Computed values

Ca3In2As4 (space group Pnnm)
functional: r2SCAN+rVV10 shifted to the HSE06 gap
refractive index n along [100] at λ = 589 nm: 3.55
b-axis refractive index at 589 nm: 3.86
index of refraction along c at a wavelength of 589 nm: 3.71

V6O5F19 (space group Cm)
functional: r2SCAN+U+rVV10 shifted to the HSE06 gap
RI at 589 nm (38° from the c axis): 1.84
b-axis refractive index at 589 nm: 1.90
589 nm refractive index along an indicatrix axis inclined at 37° to a: 1.93

KP4N7 (space group Pmn21)
functional: r2SCAN shifted to the HSE06 gap
refractive index n along [100] at λ = 589 nm: 2.00
b-axis refractive index at 589 nm: 1.96
index of refraction along c at a wavelength of 589 nm: 1.96

MnFe3V2(PO4)6 (space group P1)
functional: r2SCAN+U shifted to the HSE06 gap
RI at 589 nm (32° from the c axis): 1.81
refractive index at 589 nm for light polarized at 54° to b: 1.85
589 nm refractive index along an indicatrix axis inclined at 16° to a: 1.90